Simulation summary

When corundum O3V2 (R-3c, No. 167) (-1% (10-10) biaxial strain) is calculated with PBEsol+SOC, the magnetic moment is 0.43 Bohr magnetons per atom.

When GaSc3 (I4/mmm, No. 139) is calculated with PET-OMat-S (machine-learned potential), the cell volume per atom is 21.3 A^3/atom.

We ran PET-OMAD-S (machine-learned potential) on InAlBAs3 (Cm) and found that its Debye temperature Θ_D from the average sound velocity is 342.1 K.

We ran MACE-MPA-0 (machine-learned potential) on Ni4HgSb (C2/m) and found that its lowest optical phonon frequency at Γ (imaginary shown as negative) is -35.65 cm^-1.

We ran PBEsol on YNi2Ga (P63/mmc) and found that its density of states within about 0.2 eV of the Fermi energy is 0.580 states/eV per atom, its shear modulus (VRH average) is 47.65 GPa, its VRH-averaged elastic modulus E is 123.9 GPa, its C11 is 209.0 GPa, its C12 is 99.59 GPa and its C13 is 58.39 GPa.

We ran PBEsol on NiB (Cmcm) (+6.75% shear strain between [100] and [010]) (remark: without LO-TO splitting) and found that its maximum zone-center phonon frequency (no LO-TO splitting) is 788 cm^-1.

We ran PET-MAD-S 1.6 (machine-learned potential) on MoSi2Ti5 (P-4m2, No. 115) and found that its C44 is 66.78 GPa, its Poisson's ratio from the Hill-averaged bulk and shear moduli is 0.281, its polycrystalline longitudinal sound velocity is 6.570 km s⁻¹, its aggregate shear-wave velocity V_S is 3.625 km s⁻¹ and its Debye temperature Θ_D from the average sound velocity is 486.9 K.

When S3SeSn6Te2 (C2/m, No. 12) is calculated with PBEsol, the formation energy per atom is -0.39 eV atom⁻¹.

We ran PBEsol on HSE06 bands with spin–orbit coupling on Ga3InN4 (P-4m2, No. 115) ([100] axis strained uniaxially by +2.25%) and found that its directionally averaged electron mobility at room temperature is 1970 cm2/V·s, its μ_n (∥ stress, 300 K) is 2043 cm2/V·s, its mean transverse electron mobility (⊥ to the loading axis, 300 K) is 1933 cm2/V·s, its isotropically averaged hole mobility (T = 300 K) is 87.81 cm2/V·s, its 300 K mobility of holes in the loading direction is 20.51 cm2/V·s and its average hole mobility perpendicular to the stress at room temperature is 121.5 cm2/V·s.

When HfAg3S4 (P-43m) is calculated with PBEsol (remark: without LO-TO splitting), the maximum zone-center phonon frequency (no LO-TO splitting) is 360 cm^-1.

When BaCaSr2Te4 (P2/m, No. 10) (+0.5% (100) biaxial strain) is calculated with r2SCAN+SOC, the calculated VBM–CBM gap is 1.78 eV.

We ran WC on Zr4TiZn (P4/mmm) and found that its density of states within about 0.2 eV of the Fermi energy is 1.307 states/eV per atom.